Calculated properties

Q: What does r2SCAN give for the (110) cubic Rh₃ScC surface in Pm3̄m, cubic (a half-occupied layer of Rh termination above ScRhC)?
A: The surface formation energy is 2.12 J m-2.

Q: What does r2SCAN+rVV10 give for the (0001) rhombohedral InGeTe₂ surface in R3̄m, rhombohedral (a half-occupied layer of In termination above Te)?
A: The surface formation energy is 0.40 J m-2.

Task: estimate the r2SCAN result for the (110) surface of Pd3In7 in Im-3m (ending in half a plane of In over Pd).
Answer: surface formation energy 0.91 J m-2

Q: What does r2SCAN give for the (101̄1) trigonal Ga₂Co₃Fe surface in P3̄m1, trigonal (0.5 Co (out of 3 Co) termination above a half-occupied layer of Ga, 2.5 Co (out of 3 Co) and Fe₂Ga)?
A: The surface formation energy is 2.32 J m-2.

Q: What does r2SCAN give for the (110) cubic Ir₃Ge₇ surface in Im3̄m, cubic (a half-occupied layer of Ge termination above IrGe)?
A: The surface formation energy is 1.16 J m-2.

Q: What does r2SCAN give for the (110) cubic SnCuRhHf surface in F4̄3m, cubic (SnCuRhHf termination above SnCuRhHf)?
A: The surface formation energy is 1.51 J m-2.

Q: What does r2SCAN give for the (111) surface of Ru2NbAl in Fm-3m (ending in half a plane of Nb over Ru)?
A: The surface formation energy is 3.33 J m-2.

Q: What does r2SCAN give for the (010) monoclinic CuLa₂SbS₆ surface in P2₁/c, monoclinic (2 S termination above La)?
A: The surface formation energy is 0.54 J m-2.